With r²SCAN, we obtain for Na₂ZnSiS₄ in I4̄ a total magnetic moment per atom of 0.00 μB per atom.
Calculations on VCu₃Si₈P₁₂ in P1 with r²SCAN yield a total magnetic moment per atom of 0.00 μB per atom.
Calculations on CaHf₄N₅ in I4/m with r²SCAN yield a total magnetic moment per atom of 0.00 μB per atom.
With optB86b-vdW, we obtain for CaAs₂O₆ in P3̄1m a total magnetic moment per atom of 0.00 μB per atom.